Crystal; Space group; System; Method; Remark; Result
V₂Au₄O₇; P-3m1; -; PBE; doubtful; D(E) averaged from about 0.4 eV below to about 0.4 eV above EF 0.333 states/eV per atom
Al₈NiCuMo₂; P4/mmm; ε_biax = -3.6% in the (100) plane, all other strains zero; PBEsol; -; "D(E) averaged from about 0.4 eV below to about 0.4 eV above EF 0.199 states/eV per atom; energy difference ΔE with respect to the unstrained lattice 43.36 meV atom⁻¹; direction-averaged in-plane stress σip (positive for tension) -12.19 GPa"
Sn₄AgAu₃; Pmma; in the Au₃CuSn₄ lattice; PBEsol; -; D(E) averaged from about 0.4 eV below to about 0.4 eV above EF 0.354 states/eV per atom
Al₃S₄; Fd-3m; -; PBEsol; -; D(E) averaged from about 0.4 eV below to about 0.4 eV above EF 0.232 states/eV per atom
AlPtMo₆; P-4m2; -; PBE; -; D(E) averaged from about 0.4 eV below to about 0.4 eV above EF 0.739 states/eV per atom
Al6As; R-3m; -; BLYP; -; D(E) averaged from about 0.4 eV below to about 0.4 eV above EF 0.418 states/eV per atom
Nb₅N₆; P6₃/mcm; -; r2SCAN; doubtful; D(E) averaged from about 0.4 eV below to about 0.4 eV above EF 0.283 states/eV per atom
pyrite palladium diselenide; -; ε_[111] = -1%, uniaxial; PW91; -; D(E) averaged from about 0.4 eV below to about 0.4 eV above EF 0.563 states/eV per atom